crystal & case & functional & remark & result \\
\hline
loss of a (CH3)3CN ligand from adsorbed Mo((CH3)3CN)2Cl2 to give adsorbed Mo((CH3)3CN)Cl2 and adsorbed (CH3)3CN on Mo(110) carrying 24.0 B per nm² & 1.75 nm² cell & harmonic transition-state theory on r2SCAN+rVV10//rev-vdW-DF2 & the same calculation in rev-vdW-DF2 missed its lab check on clean surfaces' barriers; an adsorbed state may be short-lived; the barrier may be far too high, as the path may not begin at the reactant's lowest pose; the search may have missed a lower arrangement of the layer; may be too fast, as any rise to the separated fragments isn't counted & log10 of the forward rate constant in s⁻¹ (200 °C) -9.0; log10 of the forward rate constant in s⁻¹ (300 °C) -4.6; log10 of the forward rate constant in s⁻¹ (400 °C) -1.5 \\
POF3* dissociation to PF2O* + F* at the (100) surface of rhodium & - & harmonic transition-state theory on optB88-vdW//rev-vdW-DF2 & the same calculation in rev-vdW-DF2 missed its lab check on barriers & log10 of the forward rate constant in s⁻¹ (200 °C) 11.1; log10 of the forward rate constant in s⁻¹ (300 °C) 11.4; log10 of the forward rate constant in s⁻¹ (400 °C) 11.7; log10 of the backward rate constant in s⁻¹ (300 °C, per site at unit coverages) 4.2; log10 of the reaction probability per collision from the gas (300 °C) 0.0 \\
the reaction Ru(Me-amd)2(CO)2* → Ru(Me-amd)2(CO)* + CO* on Ru(10-15) precovered with 5.9 Si per nm² & 1.69 nm² cell, Me-amd: N,N'-dimethylacetamidinate & harmonic transition-state theory on RPBE//rev-vdW-DF2 & an adsorbed state may be short-lived; no saddle, as the path falls straight to the products; may be too fast, as any rise to the separated fragments isn't counted; the reactant is unbound in this method, so this means little & log10 of the forward rate constant in s⁻¹ (200 °C) 13.0; log10 of the forward rate constant in s⁻¹ (300 °C) 13.1; log10 of the forward rate constant in s⁻¹ (400 °C) 13.1 \\
reaction Ir(cyclo[CCH2CH2CHCHCH2CH2CH])(MeCp)* → Ir(MeCp)* + cyclo[CCH2CH2CHCHCH2CH2CH]* on Ir(111) & - & harmonic transition-state theory on optB88-vdW//rev-vdW-DF2 & the same calculation in rev-vdW-DF2 missed its lab check on barriers; an adsorbate's ring lies on the surface, and has nearly left its metal; only an estimate, as no saddle converged & log10 of the forward rate constant in s⁻¹ (200 °C) -3.8; log10 of the forward rate constant in s⁻¹ (300 °C) -0.7; log10 of the forward rate constant in s⁻¹ (400 °C) 1.6 \\
reaction Al(C2H5)(acac)* → Al(acac)* + C2H5* on Al-terminated NiAl(100) & acac: acetylacetonate & harmonic transition-state theory on RPBE//rev-vdW-DF2 & the barrier may be far too high, as the top wasn't joined to the reactant; no saddle, as the path falls straight to the products & log10 of the forward rate constant in s⁻¹ (200 °C) -0.9; log10 of the forward rate constant in s⁻¹ (300 °C) 1.5; log10 of the forward rate constant in s⁻¹ (400 °C) 3.2; log10 of the backward rate constant in s⁻¹ (300 °C, per site at unit coverages) 5.3 \\
elementary step Hf(NH2)F4* → Hf(NH2)F3* + F* at the Hf/N-terminated (100) surface of HfN & - & harmonic transition-state theory on r2SCAN+rVV10//rev-vdW-DF2 & the same calculation in rev-vdW-DF2 missed its lab check on barriers & log10 of the forward rate constant in s⁻¹ (200 °C) -2.6; log10 of the forward rate constant in s⁻¹ (300 °C) 0.1; log10 of the forward rate constant in s⁻¹ (400 °C) 2.0; log10 of the backward rate constant in s⁻¹ (300 °C, per site at unit coverages) 4.8 \\
reaction Si3H8* + I* → SiH3SiH2SiH2* + HI* on Si-terminated tetragonal MoSi2(112) precovered with 5.6 I per nm² & 1.24 nm² cell & harmonic transition-state theory on rev-vdW-DF2 & this method missed its lab check on clean surfaces' barriers; the surface itself rearranges; the layer rearranges into a higher form than its reference, and a lower one may exist; the barrier may be far too high, as the path may not begin at the reactant's lowest pose; the search may have missed a lower arrangement of the layer & log10 of the forward rate constant in s⁻¹ (200 °C, per site at unit coverages) -1.2; log10 of the forward rate constant in s⁻¹ (300 °C, per site at unit coverages) 1.2; log10 of the forward rate constant in s⁻¹ (400 °C, per site at unit coverages) 2.8; log10 of the backward rate constant in s⁻¹ (300 °C, per site at unit coverages) 5.2 \\
the reaction Co(EtCp)2* → Co(EtCp)* + (EtCp)* on Si-terminated CoSi2(111) precovered with 16.1 Si per nm² & 1.49 nm² cell & harmonic transition-state theory on RPBE//rev-vdW-DF2 & DFT didn't follow the whole path; may be too fast, as any rise to the separated fragments isn't counted & log10 of the forward rate constant in s⁻¹ (200 °C) -5.1; log10 of the forward rate constant in s⁻¹ (300 °C) -1.7; log10 of the forward rate constant in s⁻¹ (400 °C) 0.7; log10 of the reaction probability per collision from the gas (300 °C) -18.8 \\
the reaction Ru(tmm)(CO)2* → Ru(CO)2* + tmm* on Al/Ru-terminated RuAl(110) & tmm: trimethylenemethane & harmonic transition-state theory on RPBE//rev-vdW-DF2 & - & log10 of the forward rate constant in s⁻¹ (200 °C) 9.2; log10 of the forward rate constant in s⁻¹ (300 °C) 10.0; log10 of the forward rate constant in s⁻¹ (400 °C) 10.6; log10 of the backward rate constant in s⁻¹ (300 °C, per site at unit coverages) 10.0 \\